HSE06 ΔSCF on r2SCAN geometries run on amorphous In-Ga oxide (In:Ga = 1:5), O atom (neighbours Ga at 1.84 Å (which has 4 O), Ga at 1.96 Å (5 O), In at 2.12 Å (5 O)), defect-free, quenched sample 7 (remark: not checked against measurements; a learned potential made the glass) finished: ΔBE(O 1s) relative to the O mean in the defect-free film = -0.25 eV
r2SCAN ΔSCF run on monoclinic Ga2O3, complex formed by substitutional Zr on the Ga site and H at an interstitial site, charge 0, on the Ga site with 6 O at 1.94 to 2.07 Å, atom: O with 2 Ga at 1.86 Å and 1 Zr at 2.07 Å, 2.1 Å from the defect (remark: such values missed their lab check) finished: O 1s binding energy shift with respect to the corresponding site in the pristine bulk = 0.21 eV, ΔE_B(O 1s) relative to the perfect-crystal O site average = 0.33 eV, O 1s initial-state CLS vs. the equivalent site in defect-free bulk = 0.31 eV, final-state relaxation contribution to the O 1s BE shift from the perfect-lattice value at the same site = -0.10 eV
LAK ΔSCF on r2SCAN geometries run on a-InGaZnO (In:Ga:Zn = 1:1:2), O atom (neighbours Ga at 1.86 Å (which has 4 O), Zn at 1.97 Å (4 O), Zn at 2.10 Å (4 O), In at 2.39 Å (6 O)), defect-free, melt-quenched sample 7 (remark: not checked against measurements; a learned potential made the glass) finished: ΔBE(O 1s) relative to the O mean in the defect-free film = 0.46 eV
r2SCAN ΔSCF on HSE06 geometries run on amorphous Al2O3 on amorphous InGaZn4O7, O atom (bonded to 1 H at 0.96 Å and 3 In at 2.20 to 2.40 Å; bonded to the added H; 2.5 Å into the amorphous InGaZn4O7 from the interface) at interstitial H (charge +1; 2.1 Å into the amorphous InGaZn4O7 from the interface) in a stack (remark: atoms' shifts narrowly missed their lab check; one small model of the interface) finished: O 1s core-level shift relative to the same atom in the defect-free structure = 2.76 eV
PBEsol ΔSCF on r2SCAN+rVV10 geometries run on hydroxyl-covered monoclinic ZrO2(-111) with a bridging OH density of 4.5 × 10¹⁴ cm⁻², O atom (bonded to C, and to Zr of the surface) of intact adsorbed MeCHO, coverage 0.75 × 10¹⁴ cm⁻² (remark: not checked against measurements; a bond of the surface opens) finished: core-level O 1s binding-energy shift (relative to O bonded to C in gaseous MeCHO) = -3.00 eV
PBEsol ΔSCF on HSE06 geometries run on Al2O3 on Al0.25Ga0.75N(0001), O atom (bonded to 3 Al at 1.84 to 1.86 Å; 2.7 Å from the defect's centre; 5.0 Å into the amorphous Al2O3 from the interface at the Ga face (0001) of Al0.25Ga0.75N) at an O vacancy (charge +2; 3.6 Å into the amorphous Al2O3 from the interface at the Ga face (0001) of Al0.25Ga0.75N) in a stack (remark: atoms' shifts narrowly missed their lab check; one small model of the interface; the glass has partly ordered; includes a wider rearrangement of the stack) finished: O 1s core-level shift relative to the same atom in the defect-free structure = 1.24 eV, initial-state O 1s binding energy shift relative to the same atom in the defect-free structure = 1.28 eV, final-state contribution to the O 1s core-level shift relative to the same atom without the defect = -0.04 eV
HSE06 ΔSCF on r2SCAN geometries run on amorphous In-Ga-Zn oxide (In:Ga:Zn = 10:1:1), O atom (neighbours Zn at 1.88 Å (which has 4 O), In at 2.08 Å (6 O), Zn at 2.11 Å (5 O), In at 2.40 Å (6 O); 2.57 Å from the defect) at interstitial H (charge -1; as H on metal; nearest metals Zn at 1.8 Å, In at 1.9 Å, In at 2.9 Å, In at 3.3 Å and In at 3.4 Å) (remark: not checked against measurements; a learned potential made the glass; the structure isn't a minimum in HSE06; usually not the lowest form at this charge; without the cell's charged background, about 0.2 eV higher per unit of positive charge) finished: ΔBE(O 1s) relative to the O mean in the defect-free film = -0.72 eV
PBEsol ΔSCF on r2SCAN geometries run on HfZrO4 (Pc), Ga on Hf's site next to La on Zr's site, polar orthorhombic phase, Hf and Zr in alternate (001) planes, charge -2, atom: O with 1 Hf at 2.03 Å and 2 Zr at 2.11 to 2.12 Å, 2.7 Å from the defect (remark: such values missed their lab check) finished: O 1s binding energy shift with respect to the corresponding site in the pristine bulk = -0.81 eV, ΔE_B(O 1s) relative to the perfect-crystal O site average = -0.59 eV